When (111) cleavage with H occupying interstitial sites on the fracture plane in cubic Cu (Fm3̄m) (9.04 H atoms/nm² (1 per 2 primitive surface cells), charge-neutral supercell, cleaved between atomic layers 2.06 Å apart) is calculated with r2SCAN meta-GGA, the traction (at a rigid opening of 0.25 Å) is 14.9 GPa, the traction (at a rigid opening of 0.45 Å) is 17.2 GPa, the traction (at a rigid opening of 0.65 Å) is 16.0 GPa, the traction (at a rigid opening of 0.9 Å) is 12.9 GPa, the traction (at a rigid opening of 1.4 Å) is 7.15 GPa and the traction (at a rigid opening of 2.2 Å) is 2.44 GPa. We ran r2SCAN meta-GGA on decohesion between adjacent (111) planes in cubic Al (Fm3̄m) (split where the atomic layer spacing is 2.30 Å) and found that its traction (at a rigid opening of 1.05 Å) is 8.85 GPa, its traction (at a rigid opening of 1.4 Å) is 5.87 GPa, its traction (at a rigid opening of 1.9 Å) is 3.36 GPa, its traction (at a rigid opening of 2.6 Å) is 1.57 GPa and its traction (at a rigid opening of 3.6 Å) is 0.46 GPa.